First-principles data

At the r2SCAN meta-GGA level, α-Cu₂P₂O₇ [C2/c] shows a field gradient Vzz (Cu) of -16.7 ×10²¹ V/m², a field gradient's asymmetry (Cu) of 0.34, a quadrupole coupling size (Cu) of 89.0 MHz, a highest NQR line (Cu) of 45.3 MHz, a field gradient Vzz (P) of 5.73 ×10²¹ V/m² and a field gradient's asymmetry (P) of 0.36. At the r2SCAN+rVV10 level, orthorhombic PdKRbSe₂ [Imm2] shows a field gradient Vzz (Rb) of 4.35 ×10²¹ V/m², a field gradient's asymmetry (Rb) of 0.34, a quadrupole coupling size (Rb) of 14.1 MHz, a highest NQR line (Rb) of 7.16 MHz, a field gradient Vzz (K) of 1.46 ×10²¹ V/m² and a field gradient's asymmetry (K) of 0.55. According to r2SCAN meta-GGA, orthorhombic AuYOTe [Cmme] has a field gradient Vzz (Te) of 41.0 ×10²¹ V/m² and a field gradient's asymmetry (Te) of 0.77. At the r2SCAN meta-GGA level, tetragonal ZnAu₅Sb [P4/mmm] shows a field gradient Vzz (Zn) of -0.50 ×10²¹ V/m², a field gradient's asymmetry (Zn) of 0.00, a quadrupole coupling size (Zn) of 1.47 MHz, a highest NQR line (Zn) of 0.441 MHz, a field gradient Vzz (Sb) of 7.48 ×10²¹ V/m² and a field gradient's asymmetry (Sb) of 0.00.